DFT results

YScSi2O7 (C2), neutral lithium interstitial, supercell size: 33 atoms, reference: pure elements / MACE-MPA-0 (machine-learned potential) / ΔE_f: -0.13 eV
HfSn2GeO8 (Pmmm) / DFT (PBEsol) / mean atomic volume: 11.6 Å³ per atom